Simulation summary

Q: What does PET-OMat-S (machine-learned potential) give for SrNi2ZnF8 in Cmmm?
A: The shear modulus (Hill average) is 29.84 GPa, the Young's modulus (Hill average) is 80.12 GPa, the Poisson's ratio (Hill average) is 0.343, the longitudinal speed of sound in a polycrystal is 5.381 km/s, the transverse speed of sound in a polycrystal is 2.634 km/s and the elastic Debye temperature is 369.1 K.

Q: What does PET-OMat-S (machine-learned potential) give for Sr2Ca2Zn3 in R-3m?
A: The shear modulus (Hill average) is 10.48 GPa, the Young's modulus (Hill average) is 26.86 GPa, the elastic constant C11 is 36.57 GPa, the elastic constant C12 is 17.14 GPa, the elastic constant C13 is 14.56 GPa and the elastic constant C33 is 24.03 GPa.

Q: What does PBEsol give for HgZn4SeTe4 in R3m?
A: The shear modulus (Hill average) is 21.04 GPa, the Young's modulus (Hill average) is 55.30 GPa, the elastic constant C11 is 80.28 GPa, the elastic constant C12 is 34.59 GPa, the elastic constant C13 is 31.25 GPa and the elastic constant C33 is 92.46 GPa.

Task: estimate the EAM (force field) result for TaTiPtAl3 in P6_3mc (remark: doubtful: it relaxed to a cell whose proportions differ from the given one's by over 8%).
Answer: shear modulus (Hill average) 24.07 GPa, Young's modulus (Hill average) 67.57 GPa, highest zone-centre vibration of the computed cell 428.1 cm⁻¹, energy of mixing from Ta2PtAl3 and Ti2PtAl3 in the P63/mmc structure 25.11 meV/atom, Poisson's ratio (Hill average) 0.404 and longitudinal speed of sound in a polycrystal 4.214 km/s

Q: What does PET-OMAD-S (machine-learned potential) give for Zr8Ga4B3C in R-3m?
A: The shear modulus (Hill average) is 63.43 GPa, the Young's modulus (Hill average) is 160.1 GPa, the elastic constant C11 is 221.9 GPa, the elastic constant C12 is 56.93 GPa, the elastic constant C13 is 82.15 GPa and the elastic constant C33 is 138.2 GPa.

Q: What does MACE-MPA-0 (machine-learned potential) give for Ti4Co in I4/m?
A: The shear modulus (Hill average) is 28.55 GPa, the Young's modulus (Hill average) is 79.43 GPa, the elastic constant C11 is 172.4 GPa, the elastic constant C12 is 92.68 GPa, the elastic constant C13 is 90.19 GPa and the elastic constant C33 is 207.4 GPa.

Task: estimate the PET-OMat-S (machine-learned potential) result for SrNiAl2 in Cmcm.
Answer: shear modulus (Hill average) 37.06 GPa, Young's modulus (Hill average) 91.33 GPa, Poisson's ratio (Hill average) 0.232, longitudinal speed of sound in a polycrystal 5.153 km/s, transverse speed of sound in a polycrystal 3.043 km/s and elastic Debye temperature 365.2 K

Q: What does PET-MAD-S 1.6 (machine-learned potential) give for SrMg2InSn in I4mm?
A: The shear modulus (Hill average) is 26.42 GPa, the Young's modulus (Hill average) is 64.31 GPa, the elastic constant C11 is 69.90 GPa, the elastic constant C12 is 16.73 GPa, the elastic constant C13 is 22.31 GPa and the elastic constant C33 is 79.88 GPa.

Task: estimate the PET-OMat-S (machine-learned potential) result for Hf5TaFe4 in P4/mmm.
Answer: shear modulus (Hill average) 71.31 GPa, Young's modulus (Hill average) 186.5 GPa, elastic constant C11 290.6 GPa, elastic constant C12 90.26 GPa, elastic constant C13 109.8 GPa and elastic constant C33 254.6 GPa

Task: estimate the PBEsol result for Ge4S2SeTe in P2_1/m.
Answer: shear modulus (Hill average) 26.85 GPa, Young's modulus (Hill average) 66.16 GPa, Poisson's ratio (Hill average) 0.232, longitudinal speed of sound in a polycrystal 3.775 km/s, transverse speed of sound in a polycrystal 2.230 km/s and elastic Debye temperature 264.2 K

Task: estimate the MACE-MPA-0 (machine-learned potential) result for Y2FeNiGe4 in Amm2.
Answer: shear modulus (Hill average) 28.38 GPa, Young's modulus (Hill average) 77.23 GPa, Poisson's ratio (Hill average) 0.361, longitudinal speed of sound in a polycrystal 4.432 km/s, transverse speed of sound in a polycrystal 2.068 km/s and elastic Debye temperature 263.4 K

Task: estimate the PET-OMat-S (machine-learned potential) result for CuAg4Al4 in I4/mmm.
Answer: shear modulus (Hill average) 23.98 GPa, Young's modulus (Hill average) 66.06 GPa, elastic constant C11 116.4 GPa, elastic constant C12 80.13 GPa, elastic constant C13 74.57 GPa and elastic constant C33 117.6 GPa

Q: What does PET-MAD-S 1.6 (machine-learned potential) give for MgIr4 in I4/m?
A: The shear modulus (Hill average) is 139.7 GPa, the Young's modulus (Hill average) is 341.2 GPa, the elastic constant C11 is 354.6 GPa, the elastic constant C12 is 121.0 GPa, the elastic constant C13 is 131.1 GPa and the elastic constant C33 is 359.9 GPa.

Q: What does EAM (force field) give for Pd3Ni7 in P-6m2?
A: The shear modulus (Hill average) is 53.84 GPa, the Young's modulus (Hill average) is 142.8 GPa, the elastic constant C11 is 234.2 GPa, the elastic constant C12 is 121.7 GPa, the elastic constant C13 is 78.72 GPa and the elastic constant C33 is 214.7 GPa.

Task: estimate the PET-MAD-S 1.6+D3(BJ) (machine-learned potential) result for Na2Li2PbSb2 in R-3m.
Answer: shear modulus (Hill average) 20.43 GPa, Young's modulus (Hill average) 49.97 GPa, elastic constant C11 59.53 GPa, elastic constant C12 17.13 GPa, elastic constant C13 15.16 GPa and elastic constant C33 56.69 GPa

Q: What does r2SCAN give for Cs2BaHg2S4 in C2/m?
A: The shear modulus (Hill average) is 12.11 GPa, the Young's modulus (Hill average) is 30.74 GPa, the Poisson's ratio (Hill average) is 0.269, the longitudinal speed of sound in a polycrystal is 2.694 km/s, the transverse speed of sound in a polycrystal is 1.514 km/s and the elastic Debye temperature is 157.1 K.

Task: estimate the rigid-ion Morse (force field) result for Ba6Sc3AlO12 in Amm2.
Answer: shear modulus (Hill average) 28.02 GPa, Young's modulus (Hill average) 76.68 GPa, highest zone-centre vibration of the computed cell 812.1 cm⁻¹, energy of mixing from Ba3Al2O6 and Ba3Sc2O6 in the I4/mmm structure 4.706 meV/atom, Poisson's ratio (Hill average) 0.368 and longitudinal speed of sound in a polycrystal 4.972 km/s

Task: estimate the PET-MAD-S 1.6 (machine-learned potential) result for MgHf4Zn5 in P4/mmm (remark: doubtful: it relaxed to a cell whose proportions differ from the given one's by over 8%).
Answer: shear modulus (Hill average) 30.99 GPa, Young's modulus (Hill average) 84.08 GPa, elastic constant C11 132.3 GPa, elastic constant C12 71.54 GPa, elastic constant C13 92.75 GPa and elastic constant C33 102.0 GPa

Task: estimate the LDA result for Pb2Sn2SeTe3 in R3m.
Answer: shear modulus (Hill average) 27.92 GPa, Young's modulus (Hill average) 69.61 GPa, elastic constant C11 90.65 GPa and elastic constant C12 21.46 GPa

Task: estimate the MACE-MPA-0 (machine-learned potential) result for CuAgB2S4 in I-4.
Answer: shear modulus (Hill average) 32.88 GPa, Young's modulus (Hill average) 88.81 GPa, highest zone-centre vibration of the computed cell 570.6 cm⁻¹, energy of mixing from CuBS2 and AgBS2 in the I-42d structure 23.23 meV/atom, Poisson's ratio (Hill average) 0.350 and longitudinal speed of sound in a polycrystal 5.726 km/s

Task: estimate the PET-MAD-S 1.6 (machine-learned potential) result for Y6Cu4AgAu in I4/mmm.
Answer: shear modulus (Hill average) 31.91 GPa, Young's modulus (Hill average) 83.45 GPa, highest zone-centre vibration of the computed cell 164.9 cm⁻¹, energy of mixing from Y3Cu2Au and Y3Cu2Ag in the P4/mmm structure -2.303 meV/atom, Poisson's ratio (Hill average) 0.308 and longitudinal speed of sound in a polycrystal 4.061 km/s

Task: estimate the PET-MAD-S 1.6 (machine-learned potential) result for CaAuZn2Ga in Fmm2.
Answer: shear modulus (Hill average) 17.92 GPa, Young's modulus (Hill average) 49.62 GPa, Poisson's ratio (Hill average) 0.385, longitudinal speed of sound in a polycrystal 3.583 km/s, transverse speed of sound in a polycrystal 1.551 km/s and elastic Debye temperature 193.8 K

Task: estimate the PET-MAD-S 1.6 (machine-learned potential) result for Hf5Ti3Zn2 in Amm2.
Answer: shear modulus (Hill average) 31.44 GPa, Young's modulus (Hill average) 85.02 GPa, highest zone-centre vibration of the computed cell 215.2 cm⁻¹, energy of mixing from Ti4Zn and Hf4Zn in the I4/mmm structure 32.54 meV/atom, Poisson's ratio (Hill average) 0.352 and longitudinal speed of sound in a polycrystal 3.696 km/s

Measurements on CdS (P63mc) find a Young's modulus of 42 GPa. Measurements on CdS (hexagonal, P63mc) find a shear modulus of 15 GPa (293 K, polycrystal average from single-crystal data).
Q: What does Stillinger-Weber (force field) give for CdS in P42/mnm?
A: The shear modulus (Hill average) is 32.50 GPa, the Young's modulus (Hill average) is 83.37 GPa, the elastic constant C11 is 93.26 GPa, the elastic constant C12 is 55.53 GPa, the elastic constant C13 is 39.31 GPa and the elastic constant C33 is 121.0 GPa.